First-principles data

alumina (Al₂O₃) (R3̄), (112̄0) slab, thickness t = 7.2 Å by HSE06@PBE => computed direct gap E_g,dir 5.338 eV [lab value: bulk Al2O3 (hR10, R-3c): band gap 8.7 eV (ceramic, >99% purity)]